DFT results

| compound | symmetry | case | method | remark | result |
|---|---|---|---|---|---|
| CuZn | Pm-3m | antiphase boundary on (110), with a shift of 1/2[1-11] | DFT-r2SCAN | this method missed its lab check | planar fault energy 104 mJ/m² |
| bare NiAl(110) | - | surface Al atom (bonded to 6 Ni and 2 Al, and to N of the adsorbate; 0.2 Å above the adsorbate-free surface's top heavy atom) beside intact adsorbed MeNH2, coverage 1.08 per nm² | r2SCAN+rVV10 | - | min. Al-Ni bond distance 2.51 angstrom; longest Al-Ni bond distance 2.68 angstrom; aluminum–aluminum bond length 2.88 angstrom; Al–N bond length to the adsorbate 2.07 angstrom |
| amorphous In-Ga-Zn-O (In:Ga:Zn = 3:1:2) | - | In atom (bonded to 6 O at 2.14 to 2.25 Å), defect-free, melt-quenched sample 3 | LAK on r2SCAN geometries | such values missed their lab check, which had only other elements; a learned potential made the glass | ¹¹⁵In quadrupolar coupling constant C_Q 165 MHz |
| O-atom transfer OsO4(g) + CO(g) → OsO3(g) + CO2(g) | - | - | PBE0-D3(BJ)//ωB97X-D3(BJ) | the same calculation in ωB97M-V missed its lab check on transition metals' reaction enthalpies | enthalpy of reaction at 298 K -129.2 kJ mol⁻¹ |
| F-for-O substitution in a metal-insulator-metal structure of orthorhombic Hf0.5Zr0.5O2 with TiN(111) contacts | - | distance to the outermost electrode plane 1.1 Å, interface 1, neighbours: 3 Ti, 1 Zr, sheet density 6.3×10¹³ cm⁻² | DFT-r2SCAN | one site in one model; includes another atom's leaving its site; the oxide holds a little charge at the Fermi level; only its sign was checked against measurements | ΔΦe, positive for increasing effective work function 0.00 eV |
| Si0.5Ge0.5(100)-(2×1), with one H on each dimer atom, after adsorbing 0.8 HF per nm² | - | removal of one surface atom as GeH2(g), 1.23 nm² cell | rev-vdW-DF2//r2SCAN+rVV10 | not checked against measurements; a rebuilt layer, which a real surface needn't reach; an upper bound; one random arrangement of the alloy | removal energy of the most easily removed site found, with surface species providing any ligands 3.50 eV |
| native oxide of tungsten, modeled as amorphous WO3 with 4.1 OH per nm² | - | reaction MoCl5 → MoCl4* + Cl* at a full inhibitor layer of butanethiol (bound by BuSH + OH* → C4H9S* + H2O; 4.1 per nm²), less one molecule per cell,, in-plane cell area 1.46 nm² | rev-vdW-DF2//r2SCAN+rVV10 | not checked against measurements; a product has no bond to the surface, and might desorb; one patch of a glass that a learned potential made | reaction energy from the separated reactants to the adsorbed products -1.12 eV |
| Ge4SSe3 | P-1, no. 2 | B substituting for S (BS), alloy with ordered site occupancies | DD-RSH-CAM | - | emission linewidth at 300 K for hole capture by the -2 charge state 0.22 eV |
| W | Im-3m | in shear on (123) along [-1-11], other stresses relaxed | RPBE | - | shear component of the Cauchy stress at an imposed shear strain of 19.2% 16.5 GPa; shear component of the Cauchy stress at an imposed shear strain of 21% 15.7 GPa |
| gaseous Si(nPr)(OMe)2⁻ | - | singlet, anion of: dimethoxo(propyl)silicon | ωB97X-D3(BJ) | - | zero-point vibrational energy 4.837 eV |
| Ge | - | interstitial C (C_i) diffusion, path: the lowest for long-range travel, charge 0 | DFT-r2SCAN | - | migration barrier 0.56 eV |
| bare Mo(110) surface | - | surface Mo atom (bonded to 10 Mo, and to S of the adsorbate; level with the adsorbate-free surface's top heavy atom; one of 3 alike) beside reacted H2S (split into S (on Mo) and 2 × H (on Mo)), surface concentration Γ = 0.89 nm⁻² | RPBE ΔSCF on r2SCAN+rVV10 geometries | other products may be lower | binding energy of the Mo 3d5/2 photoemission line (zero at the Fermi level, calibrated using one measured line) 227.79 eV; Mo 3d5/2 BE shift from the substrate signal -0.10 eV |
| amorphous In-Ga-Zn-O (In:Ga:Zn = 1:1:2) | - | Ga atom (bonded to 4 O; 3.53 Å from the defect) at interstitial H (charge -1; as a hydroxyl; nearest metals Zn at 2.6 Å, Zn at 2.6 Å, Ga at 2.6 Å, Ga at 2.6 Å and In at 2.9 Å) | DFT-r2SCAN | not checked against measurements; a learned potential made the glass; metals trap two of the electrons, and in HSE06 such forms are almost never as stable as charge +1; includes a lasting rearrangement of the glass; without the cell's charged background, about 0.2 eV higher per unit of positive charge; with the core hole its sign may differ | Ga 1s binding energy shift in the initial-state approximation, relative to the Ga mean in the pristine film -0.45 eV; initial-state Ga 1s core-level binding energy shift relative to the same atom in the defect-free structure -0.15 eV |
| FCC Ir (111)/BCC Ta (110) (7 atomic layers)/FCC Ir (111) stack | - | bottom-up layer order, 6:5:6 surface meshes in the common cell, largest strain 0.9%, in-plane misorientation of close-packed rows 19° between layers 1 and 2 and 19° between layers 2 and 3, twinned electrodes | PBEsol + Landauer transport | the same calculation in r2SCAN missed its lab check on sharp joins of pure metals; an idealized interface | specific resistance 1.39 fΩ m²; 1 − T̄ (T̄ = mean electron transmission probability) 72.7 %; area-normalized Landauer conductance 0.5232 ×10¹⁵ S/m² |
| hydrogen-terminated Si(001) 2×1 surface | - | band of the wag of SiH2 bonded to two Si (one mode per cell) at the reacting site before the step H* + H* → H2(g) (with one atom from each of two neighbouring top atoms that aren't dimerised (SiH-H and GeH-H); each site atom also has an outer H), 2.4 nm² per periodic cell | DFT-PBEsol | not checked against measurements; rough, from few k-points | infrared intensity per cell, sum of the two in-plane polarizations 930 km/mol |
| gas-phase reaction InEt2(hmds) → InEt(hmds) + Et | - | hmds: bis(trimethylsilyl)amido | a collision-limit estimate on ωB97M-V//PBE0-D3(BJ) | not checked against measurements | log10 k∞ (s⁻¹), upper bound, 200 °C -6.8; log10 k∞ (s⁻¹), upper bound, 300 °C -2.0; log10 k∞ (s⁻¹), upper bound, 400 °C 1.3 |
| bare monoclinic HfO2(-111) | - | reaction SiMe2(NMe2)2 → SiMe2(NMe2)* + NMe2* (dissociative adsorption), in-plane supercell area 1.31 nm² | r2SCAN+rVV10 | the saddle may be that of another motion | transition-state Bader charge of the reacting Hf atom 2.71 e; transition-state Bader charge of the reacting O atom -1.46 e; transition-state Bader charge of the reacting Si atom 3.04 e; transition-state Bader charge of the reacting N atom -1.35 e |
| the reaction Co(tmeda)Cl2(g) + SiCl4(g) + 3 H2(g) → CoSi(s) + tmeda(g) + 6 HCl(g) | - | tmeda: tetramethylethylenediamine | rev-vdW-DF2 | this method missed its lab check, putting depositions too far uphill | electronic contribution to the reaction energy 2.36 eV; free energy change of the reaction at 200 °C, 1 bar of each gas 0.81 eV; free energy change of the reaction at 300 °C, 1 bar of each gas 0.51 eV; free energy change of the reaction at 400 °C, 1 bar of each gas 0.21 eV |
| aqueous cleavage of the Si-O bond of Si((CH2)3NH2)(OH)2-OSiH3 (a cluster model of a low-k film or a silane's monolayer) by F⁻ | - | extra explicit waters: 3, etchant: 1 M, mechanism: associative | ωB97M-V/SMD//B3LYP-D4 | this method missed its lab check | complexation free energy at 25 °C (reactant complex minus separated reactants) 24.1 kJ mol⁻¹; ΔG‡(TS1) vs. separated reactants (Si–F formation, 25 °C) 54.8 kJ mol⁻¹; G_rel of the intermediate (adduct, 25 °C, separated reactants as reference) 46.7 kJ mol⁻¹; ΔG‡(TS2) with respect to the separated reactants for Si–O bond scission at 25 °C 70.4 kJ mol⁻¹; relative free energy of the product complex (PC) at 25 °C, with the sum of the isolated reactants set to zero 41.5 kJ mol⁻¹ |
| the aqueous conversion of [VO2(C3H2O4)(H2O)]⁻ (distorted trigonal bipyramidal, singlet, ligand bound by 2 carboxyl O) to [VO2(C3H3O4)(OH)]⁻ (tetrahedral, singlet, ligand bound by 1 carboxyl O, protonated at carboxyl O) | - | balanced by liquid water; ligand, in any protonation state: malonate | PBE0-D3(BJ)/SMD//B3LYP-D4 with no outer waters | not checked against measurements | change in standard Gibbs free energy at 25 °C -5.8 kJ mol⁻¹ |
| regular Hf-O bond near the interface of HfO2/nitrided SiO2 on Si(001) | - | 1.1 Å into the amorphous SiO2 from interface 2, the first interface of SiO2 with HfO2, total charge 0, reaction: Hf-O + H2 → Hf-H + H-O | r2SCAN+rVV10 + transition-state theory with a kT/h prefactor | one path at one site in one model; the bonds that change differ from those named; an end point may not be fully relaxed; not checked against measurements | log₁₀ of the forward reaction rate (s⁻¹) including zero-point energy at 125 °C -21.4; log₁₀ of the forward reaction rate (s⁻¹) including zero-point energy at 400 °C -7.2; base-10 logarithm of the reverse rate constant (s⁻¹) including zero-point energy at 125 °C 3.9; base-10 logarithm of the reverse rate constant (s⁻¹) including zero-point energy at 400 °C 7.8 |
| β-phase Si3N4(0001) with 6.0 nm⁻² OH and 6.0 nm⁻² NH, with 0.7 nm⁻² OH exchanged for Cl | - | 1.50 nm² slab cell | rev-vdW-DF2//r2SCAN+rVV10 | the starting surface has a lower form | change in vacuum level on surface modification, aligned to the potential in the slab interior -0.05 eV |
| the reaction Si(CH3)2(N(C(CH3)(NCH3))(CH3))* → Si(CH3)(N(C(CH3)(NCH3))(CH3))* + CH3* on Ir(111) | - | - | RPBE//rev-vdW-DF2 | only an estimate, as no saddle converged | activation energy from the adsorbed reactant 0.60 eV |
| amorphous InGaZnO4 of low density (5.24 g/cm³) | - | O atom (bonded to 2 In and 1 Ga at 1.84 to 2.14 Å), defect-free, quenched sample 7 | HSE06 on r2SCAN geometries | such values missed their lab check; a learned potential made the glass | ¹⁷O QCC (C_Q) 5.28 MHz |
| gaseous VI2 | - | name: vanadium diiodide | ωB97M-V without VV10//ωB97X-D3(BJ) | not checked against measurements | orientationally averaged static electronic polarizability 15.8 Å^3 |
| isolated neutral Ti–Zn atom pair | - | head-on approach along the lowest potential curve found, at the stated c.m. energy | scalar-relativistic PBE0 | not checked against measurements | internuclear separation at closest approach for E = 1 eV 2.064 angstrom; internuclear separation at closest approach for E = 3 eV 1.841 angstrom; internuclear separation at closest approach for E = 10 eV 1.534 angstrom; internuclear separation at closest approach for E = 30 eV 1.248 angstrom; internuclear separation at closest approach for E = 100 eV 0.965 angstrom; internuclear separation at closest approach for E = 300 eV 0.727 angstrom |
| (bis(trimethylsilyl)amido)diethylindium adsorbed on α-cristobalite SiO2(101) with 4.9 single silanols per nm² | - | non-dissociative adsorption, θ = 0.61 nm⁻² | rev-vdW-DF2//r2SCAN+rVV10 | the same calculation in r2SCAN+rVV10 missed its lab check | adsorption energy, defined as E(adsorbate/surface) − E(surface) − E(free adsorbate) -1.04 eV |
| defective α-AlF3(01-12) surface with one AlF3 added as an ad-unit | - | reaction Al* + F* + Ga(NMe2)3(g) → Al(NMe2)* + GaF(NMe2)2(g) at the added Al atom (originally bonded to 5 F), 1.92 nm² slab cell | r2SCAN+rVV10 | not checked against measurements | reaction energy of ligand uptake -0.37 eV |
| NH3 adsorbed on hydroxylated rutile SnO2(110), with 4.7 terminal OH and 4.7 bridging OH per nm² | - | coverage 0.78 per nm², intact | ωB97M-V//r2SCAN+rVV10 | not checked against measurements; depends on the slab's thickness; at best metastable, as a reacted form is lower in r2SCAN+rVV10 | adsorption energy, defined as E(adsorbate/surface) − E(surface) − E(free adsorbate) -0.51 eV |
| Ta-O bond breaking by H2O2(aq), without O-O scission, in Ta2O5 modeled as a TaO(OH)2-OTaO(OH)2 cluster | - | 3 additional explicit waters, etchant concentration 1 mol/L, via initial coordination of the entering group to the metal | r2SCAN-D4/SMD//B3LYP-D4 | this method missed its lab check; includes the metal's uptake of water; the metal may hold too few waters; forms with a further bridge, which can be much lower, were left out | Gibbs energy ΔG of the 2-fold H-transfer transition state TS4 referenced to the separate reactants at 25 °C -71.1 kJ mol⁻¹; Gibbs energy of the fourth intermediate relative to the separated reactants (with the bond whole and a new group other than water on the metal, 25 °C) -104.0 kJ/mol; Gibbs free energy of the fifth transition state (Ta–O bond cleavage) relative to the separated reactants at 25 °C -56.7 kJ mol⁻¹; relative free energy of the product complex (PC) at 25 °C, with the sum of the isolated reactants set to zero -72.0 kJ mol⁻¹ |
| fully strained Si0.75Ge0.25(001)-(2×1) on the Si lattice, H-covered, in-plane strain −1.0% | - | reaction PH3(g) + H* → PH2* + H2(g) (exchange with a surface group; the two bonds swap partners) at a surface Si atom, in-plane supercell area 2.36 nm² | RPBE//r2SCAN+rVV10 | not checked against measurements; one random arrangement of the alloy | Ea (relative to the adsorbed state) 2.06 eV; transition-state energy relative to the separated reactants 2.27 eV; energy barrier of the reverse surface reaction, from adsorbed products 2.34 eV; max(Ej − Ei) over all states i and later states j of the reaction path, including the desorbed state 2.27 eV |
| O vacancy in amorphous In–Ga–Zn–O with a cation ratio In:Ga:Zn of 5:1:3 | - | - | DFT-r2SCAN | a learned potential made the glass; not checked against measurements | σ of the lowest one-hop vacancy barrier over sites, charge +2 0.32 eV |